DFT results

Q: What does r²SCAN give for Mo2Ga (#139)?
A: The unscreened free-carrier plasma energy ħω_p is 5.10 eV, the lowest bare plasma energy over all polarisations is 4.85 eV, the energy of the lowest-lying plasmon is 16.55 eV, the fraction of incident sunlight absorbed by an opaque specimen is 46 %, the VLT (10 nm film) is 16 % and the bandwidth of hyperbolic dispersion is 0.00 eV.

Task: estimate the r²SCAN result for Th4Si3S (I4/mmm).
Answer: unscreened free-carrier plasma energy ħω_p 3.37 eV, lowest bare plasma energy over all polarisations 2.88 eV, energy of the lowest-lying plasmon 14.23 eV, fraction of incident sunlight absorbed by an opaque specimen 54 %, VLT (10 nm film) 31 % and bandwidth of hyperbolic dispersion 0.00 eV

Task: estimate the r²SCAN result for Ti4TaMn5 (#123).
Answer: unscreened free-carrier plasma energy ħω_p 4.14 eV, lowest bare plasma energy over all polarisations 2.92 eV, energy of the lowest-lying plasmon 9.92 eV, fraction of incident sunlight absorbed by an opaque specimen 44 %, VLT (10 nm film) 20 % and bandwidth of hyperbolic dispersion 0.00 eV

Q: What does r²SCAN give for W6Mo2Cr (#69)?
A: The unscreened free-carrier plasma energy ħω_p is 6.88 eV, the lowest bare plasma energy over all polarisations is 6.59 eV, the energy of the lowest-lying plasmon is 10.71 eV, the fraction of incident sunlight absorbed by an opaque specimen is 37 %, the VLT (10 nm film) is 16 % and the bandwidth of hyperbolic dispersion is 0.00 eV.